Ga3AlAs3Sb (space group Pm, monoclinic), substitutional cadmium impurity at the aluminum site, 1 in 4 by r2SCAN (remark: doubtful) -> ΔE_sub 1.18 eV
Ti4AlGeC2 (space group P-6m2, hexagonal), substitutional mercury impurity at the aluminum site, under -1.2% of biaxial strain in the (0001) plane (on the ordered crystal's own axes), 1 in 4 by LDA (remark: doubtful: it includes the strain energy of another functional's geometry) -> ΔE_sub 0.28 eV
wurtzite BN, substitutional sulfur impurity at the nitrogen site, 1 in 18 by MACE-MPA-0 (machine-learned potential) -> ΔE_sub 6.30 eV
ZrTiSe2S2 (space group P3m1, trigonal), substitutional phosphorus impurity at the sulfur site (site 3 of 4), 1 in 12 by r2SCAN+rVV10 (remark: doubtful: it includes the strain energy of another functional's geometry) -> ΔE_sub 2.85 eV